{"compound": "manganese indium tin oxide MnIn₂SnO₆", "space_group": "No. 146", "method": "DFT (PBEsol)", "DOS near E_F (about ±0.4 eV) [states/eV per atom]": 0.214, "spin polarisation near the Fermi level [%]": 94.13, "maximum local spin moment [μB]": 4.146}
{"compound": "MnFe2Ge", "space_group": "F-43m", "system": "(110) surface, 6.0 Å film", "method": "DFT (PBEsol)", "E_surf [J/m2]": 2.14}
{"compound": "SnSiGe₂", "space_group": "No. 156", "system": "Si_Ge× (site 4 of 4), 32-site supercell, all Δμ = 0 relative to the elemental phases", "method": "PET-OMat-S (machine-learned potential)", "E_form [eV]": 0.10}
{"compound": "Ca-La-Zn compound CaLaZn", "space_group": "No. 107", "system": "(100) slab, 9.0 Å slab", "method": "HSE06 hybrid DFT", "remark": "doubtful: it includes the strain energy of another functional's geometry", "E_surf [J/m2]": 0.85}
{"compound": "Hg₂Sb₂O₇ pyrochlore", "system": "V_O× (2-fold site), periodic cell with 44 atoms", "method": "HSE06 hybrid DFT", "mean outward relaxation of the nearest neighbours around the defect [Å]": -0.016, "displacement d_max of the most displaced host atom [Å]": 0.247}
{"compound": "HgCd₄S₂Se₃(112̄0)", "space_group": "No. 160", "system": "6.4 Å slab", "method": "HSE06 hybrid DFT", "computed electronic band gap [eV]": 2.22}
{"compound": "La-Pt-Ni-Ga compound La₂Pt₄NiGa₃", "space_group": "No. 21", "system": "Si_Ga (5-fold site), 1 out of 9", "method": "rev-vdW-DF2", "DOS near E_F (about ±0.4 eV) [states/eV per atom]": 0.632}
{"compound": "indium gold arsenide InAuAs₂", "space_group": "No. 12", "system": "(010) slab, 3.7 Å slab", "method": "r2SCAN+SOC", "computed minimum direct energy gap [eV]": 0.398}